HSE predicts that Mo on Hf's site in monoclinic HfO2 in P21/c (charge -3, spin 1/2, about C1 symmetry, nucleus: O with 3 Hf at 2.08 to 2.14 Å, 2.77 Å from the atom with the most spin) (remark: this charge is never the stable one) has a ¹⁷O principal hyperfine coupling constant (smallest in magnitude) of -15.4 MHz, an oxygen-17 hyperfine interaction tensor eigenvalue with the middle absolute value of -15.6 MHz, a ¹⁷O A-tensor eigenvalue of largest magnitude of -24.8 MHz and a core-polarization contribution to the ¹⁷O isotropic hyperfine coupling constant of 2.00 MHz.

HSE predicts that a vacancy of Si in α-quartz SiO2 in P3221 (charge -1, spin 1/2, about C1 symmetry, nucleus: O with 2 Si at 1.60 to 1.78 Å, part of the defect, 3.0 Å from the atom with the most spin) (remark: this charge is never the stable one) has a ¹⁷O principal hyperfine coupling constant (smallest in magnitude) of 0.47 MHz, an oxygen-17 hyperfine interaction tensor eigenvalue with the middle absolute value of -0.55 MHz, a ¹⁷O A-tensor eigenvalue of largest magnitude of 0.57 MHz and a core-polarization contribution to the ¹⁷O isotropic hyperfine coupling constant of 0.01 MHz.

HSE gives the Fe interstitial in α-aluminium oxide (charge +1, spin 3/2, about Ci symmetry, nucleus: O with 4 Al at 1.88 to 2.04 Å and 1 Fe at 2.06 Å, 2.06 Å from the atom with the most spin, mean of 4 alike) a ¹⁷O principal hyperfine coupling constant (smallest in magnitude) of -9.45 MHz, an oxygen-17 hyperfine interaction tensor eigenvalue with the middle absolute value of -11.7 MHz, a ¹⁷O A-tensor eigenvalue of largest magnitude of -17.6 MHz and a core-polarization contribution to the ¹⁷O isotropic hyperfine coupling constant of 1.45 MHz.

HSE gives a W substitutional on Ti in rutile titania (charge +1, spin 1/2, about D2h symmetry, nucleus: O with 3 Ti at 1.94 to 1.97 Å, 4.62 Å from the atom with the most spin, mean of 4 alike) a ¹⁷O principal hyperfine coupling constant (smallest in magnitude) of 0.00 MHz, an oxygen-17 hyperfine interaction tensor eigenvalue with the middle absolute value of -0.13 MHz, a ¹⁷O A-tensor eigenvalue of largest magnitude of -1.34 MHz and a core-polarization contribution to the ¹⁷O isotropic hyperfine coupling constant of 0.04 MHz.

HSE gives a pair made of a N substitutional on O and a Cu substitutional on Zn in B4 zinc(II) oxide (charge +2, spin 1, about Cs symmetry, nucleus: O with 1 N at 1.36 Å and 2 Zn at 2.11 Å, 1.36 Å from the atom with the most spin) a ¹⁷O principal hyperfine coupling constant (smallest in magnitude) of -7.81 MHz, an oxygen-17 hyperfine interaction tensor eigenvalue with the middle absolute value of 9.65 MHz, a ¹⁷O A-tensor eigenvalue of largest magnitude of -40.6 MHz and a core-polarization contribution to the ¹⁷O isotropic hyperfine coupling constant of 16.5 MHz.

HSE gives an Os substitutional on Ga in InGaZnO4 (indium gallium zinc oxide) in P2/m (Ga and Zn ordered in rows, charge +2, spin 1/2, about Cs symmetry, nucleus: O with 1 Os at 1.98 Å and 3 In at 2.25 to 2.28 Å, 1.98 Å from the atom with the most spin) a ¹⁷O principal hyperfine coupling constant (smallest in magnitude) of 5.54 MHz, an oxygen-17 hyperfine interaction tensor eigenvalue with the middle absolute value of 7.63 MHz, a ¹⁷O A-tensor eigenvalue of largest magnitude of -22.5 MHz and a core-polarization contribution to the ¹⁷O isotropic hyperfine coupling constant of 6.72 MHz.